Simulation summary

With MACE-MPA-0 (machine-learned potential), we obtain for ordered In0.6Ga0.4Te (C2/m, #12) a formation energy of -0.29 eV per atom.
With MACE-MPA-0 (machine-learned potential), we obtain for Cu3NiAl4 (P4/mmm, #123) a formation energy of -0.30 eV per atom.
With DFT (PBEsol), we obtain for In2AlPSb2 (I-4m2, #119) a formation energy of -0.10 eV per atom.
With WC, we obtain for Ag2SnSTe2 (Cmc21) (remark: doubtful: it includes the strain energy of another functional's geometry) a formation energy of -0.08 eV per atom.
Calculations on CdGa2GeO6 (C2/c, #15) with r2SCAN meta-GGA yield a formation energy of -1.82 eV per atom.
With HSE06 hybrid DFT, we obtain for NbVAl2 (P4/mmm, #123) a formation energy of -0.35 eV per atom.
Calculations on RbAlS2 (C2/c) with TPSS yield a formation energy of -1.37 eV per atom.
Calculations on BaCu2Sb2 (P4/nmm, #129) with HSE06 hybrid DFT (remark: doubtful: it includes the strain energy of another functional's geometry) yield a formation energy of -0.59 eV per atom.
Calculations on IrGa4Al (I4/mcm, #140) with HSE06 hybrid DFT yield a formation energy of -0.42 eV per atom.
Calculations on HfV2SnS8 (Pm, #6) with HSE06+D3(BJ) (remark: doubtful: it includes the strain energy of another functional's geometry) yield a formation energy of -1.12 eV per atom.
With rVV10, we obtain for Sn2ZrF8 (C2/m, #12) a formation energy of -3.07 eV per atom.
Calculations on V5Ga3 (I-4m2, #119) with N12 (remark: doubtful: it includes the strain energy of another functional's geometry) yield a formation energy of -0.25 eV per atom.
Calculations on TiPSe (Immm, #71) with DFT (PBEsol) yield a formation energy of -1.06 eV per atom.
With AM05, we obtain for FeOs3In12 (Amm2, #38) a formation energy of 0.03 eV per atom.
With HSE06 hybrid DFT, we obtain for SrPdIn2Ga2 (Cmc2_1, #36) a formation energy of -0.51 eV per atom.
With DFT (PBEsol), we obtain for Cs2OsO2Cl4 (I4/mmm, #139) a formation energy of -1.39 eV per atom.
With SCAN, we obtain for Hf4TaNb2C7 (Cm, #8) (remark: doubtful: it includes the strain energy of another functional's geometry) a formation energy of -0.94 eV per atom.
Calculations on UPTe (I4/mmm, #139) with SevenNet-l3i5 (machine-learned potential) yield a formation energy of -0.76 eV per atom.
With MACE-MPA-0 (machine-learned potential), we obtain for Hf8Ni4As3P (Cm, #8) a formation energy of -0.85 eV per atom.
Calculations on CuH (P63mc) with DFT (PBEsol) yield a formation energy of 0.08 eV per atom. In the lab, it shows a formation enthalpy of 5.1 kcal/mol (298 K).
With r²SCAN+D3(BJ), we obtain for a freestanding sheet of NbMo2Se6 (Cm, #8) (1L) a formation energy of -0.72 eV per atom.
With BLYP, we obtain for Zr6O3N (R3, #146) (remark: doubtful: it includes the strain energy of another functional's geometry) a formation energy of -2.05 eV per atom.
Calculations on Na2SnI3Cl (Amm2) with r2SCAN meta-GGA yield a formation energy of -1.31 eV per atom.
Calculations on W4Ni3 (Cm, #8) with r2SCAN meta-GGA yield a formation energy of 0.27 eV per atom.